Compound; Symmetry; System; Functional; Remark; E_surf [J m-2]
ReGaSi; P4/nmm; (110) surface plane, film 4.5 angstroms in thickness; r2SCAN+rVV10; doubtful: it includes the strain energy of another functional's geometry; 2.4
ordered Mg0.8Zn0.2In; P-1; (100) surface plane, film 10.1 angstroms in thickness; r2SCAN+D3(BJ)-ATM; -; 0.7
MoIr3; P63/mmc; (0001) surface, 4.4 Å film; PBEsol; -; 2.8
PdAuCuSn2; P3m1; (11-20) surface, 6.6 Å film; N12; doubtful: it includes the strain energy of another functional's geometry; 0.8
WIr2Al; P4/mmm; (110) surface plane, film 6.0 angstroms in thickness; PBEsol; -; 3.1
MgIr2Sn2; P-3m1; (0001) surface plane, film 10.8 angstroms in thickness; PET-OMat-S (machine-learned potential); -; 0.8
Ag4Al7; C2/m; (001) surface plane, film 13.1 angstroms in thickness; PET-OMAD-S (machine-learned potential); -; 1.0
Sn2AsTe; R3m; (11-20) surface plane, film 8.2 angstroms in thickness; r2SCAN+rVV10; doubtful: it includes the strain energy of another functional's geometry; 0.5
ScTiPd2; P4/mmm; (110) surface plane, film 4.5 angstroms in thickness; HSE06; doubtful: it includes the strain energy of another functional's geometry; 1.4
MgIrGe; P4/nmm; (100) surface, 6.1 Å film; TM; doubtful: it includes the strain energy of another functional's geometry; 1.6
ordered Cd0.5Zn0.5Se; Pmn21; (100) surface plane, film 8.2 angstroms in thickness; SCAN; doubtful: it includes the strain energy of another functional's geometry; 0.3
Sc2MoO6; P42/mnm; (001) surface plane, film 9.3 angstroms in thickness; SCAN+rVV10; doubtful: it includes the strain energy of another functional's geometry; 1.6
WInO4; Cmmm; (010) surface, 14.1 Å film; SevenNet-0 (machine-learned potential); -; 0.4
Y5P4S; I4/m; (100) surface plane, film 8.8 angstroms in thickness; LDA; doubtful: it includes the strain energy of another functional's geometry; 1.3
triclinic CuWO4; -; (100) surface plane, film 4.6 angstroms in thickness; SevenNet-l3i5 (machine-learned potential); not the ground state; 2.1
AgHg2AlS4; I-42m; (100) surface plane, film 11.5 angstroms in thickness; HISS; doubtful: it includes the strain energy of another functional's geometry; 0.4
BaOsF6; R-3; (11-20) surface plane, film 11.2 angstroms in thickness; HSE06; doubtful: it includes the strain energy of another functional's geometry; 0.2
TaV5C4; C2/m; (100) surface plane, film 18.4 angstroms in thickness; OFR2; doubtful: it includes the strain energy of another functional's geometry; 2.5
Mg4Pd5Au; P4/mmm; (101) surface plane, film 12.6 angstroms in thickness; PBEsol; -; 1.6
Au5Cu4Ga2; C2/m; (100) surface plane, film 4.3 angstroms in thickness; LDA; doubtful: it includes the strain energy of another functional's geometry; 1.8
V2NiCu; P4/mmm; (110) surface plane, film 5.3 angstroms in thickness; LDA; doubtful: it includes the strain energy of another functional's geometry; 2.8
Zr3ZnIn2; P4/mmm; (110) surface plane, film 6.5 angstroms in thickness; MACE-MPA-0 (machine-learned potential); -; 1.3
La2CoRhO6; R-3; (11-20) surface plane, film 8.4 angstroms in thickness; HSE06; doubtful: it includes the strain energy of another functional's geometry; 0.9
MgHfPtPd; F-43m; (110) surface, 6.8 Å film; r²SCAN; -; 1.5